Relaxed structures from a DFT study of a free-standing 0.42 nm diameter [111] nanowire of Mo3Al (Pm-3n); 8 atoms per repeat

They can include metastable forms, forms that only their symmetry keeps from distorting, and reference structures, such as a clean host or a free molecule. Many lattices were held, and may come from another functional.

A wire (2 Al and 6 Mo atoms, spin-polarized), relaxed in r2SCAN:
8
Lattice="8.5738 0 0 0 14.6 0 0 -7.3 12.644" pbc="T F F"
Al 3.849 4.744 4.923
Mo 2.34 2.637 5.71
Mo 5.313 2.649 5.947
Mo 1.42 4.643 6.142
Mo 6.194 4.594 6.126
Al 8.151 2.767 6.256
Mo 3.944 3.965 7.464
Mo 1.746 3.201 8.007
